Calculated properties

At the hybrid DFT (HSE06) level, FeF<sub>3</sub> (P6<sub>3</sub>22, hexagonal) (wavelength: 193) shows a HSE06 refractive index at 193 nm of 2.19 and a birefringence at 193 nm from the HSE06 band structure of 0.000.

According to hybrid DFT (HSE06), Ca<sub>2</sub>La<sub>3</sub>Nb<sub>3</sub>O<sub>14</sub> (P1, triclinic) (wavelength: 193) has a HSE06 refractive index at 193 nm of 2.31 and a birefringence at 193 nm from the HSE06 band structure of 0.218.

According to hybrid DFT (HSE06), AgTaO<sub>3</sub> (R-3c, rhombohedral) (wavelength: 193) has a HSE06 refractive index at 193 nm of 2.36 and a birefringence at 193 nm from the HSE06 band structure of 0.070.

At the hybrid DFT (HSE06) level, ZnBeSiTe<sub>4</sub> (I-4, tetragonal) (wavelength: 193) shows a HSE06 refractive index at 193 nm of 1.97 and a birefringence at 193 nm from the HSE06 band structure of 0.018.

According to hybrid DFT (HSE06), Cs6Si43H6 (R32) (wavelength: 193) has a HSE06 refractive index at 193 nm of 1.30 and a birefringence at 193 nm from the HSE06 band structure of 0.011.

According to hybrid DFT (HSE06), paraelectric LiNbO3 (R-3c) (wavelength: 193) has a HSE06 refractive index at 193 nm of 2.41 and a birefringence at 193 nm from the HSE06 band structure of 0.262.

At the hybrid DFT (HSE06) level, HgS (P3<sub>1</sub>21, trigonal) (wavelength: 193) shows a HSE06 refractive index at 193 nm of 2.27 and a birefringence at 193 nm from the HSE06 band structure of 0.012.

At the hybrid DFT (HSE06) level, Li2CoFeO4 (P2/m) (wavelength: 193) shows a HSE06 refractive index at 193 nm of 2.10 and a birefringence at 193 nm from the HSE06 band structure of 0.508.

According to hybrid DFT (HSE06), LuBi<sub>3</sub>O<sub>6</sub> (P2/c, monoclinic) (wavelength: 193) has a HSE06 refractive index at 193 nm of 2.44 and a birefringence at 193 nm from the HSE06 band structure of 0.282.

According to hybrid DFT (HSE06), Cu2AlGe2Si2BAs8 (P-4) (wavelength: 193) has a HSE06 refractive index at 193 nm of 1.88 and a birefringence at 193 nm from the HSE06 band structure of 0.105.

According to hybrid DFT (HSE06), MoO3 (R3c) (wavelength: 193) has a HSE06 refractive index at 193 nm of 1.62 and a birefringence at 193 nm from the HSE06 band structure of 0.554.

According to hybrid DFT (HSE06), MnTiO<sub>4</sub> (Cmmm, orthorhombic) (wavelength: 193) has a HSE06 refractive index at 193 nm of 2.05 and a birefringence at 193 nm from the HSE06 band structure of 0.513.

According to hybrid DFT (HSE06), ZnGa2Te4 (I-42m) (wavelength: 193) has a HSE06 refractive index at 193 nm of 1.90 and a birefringence at 193 nm from the HSE06 band structure of 0.224.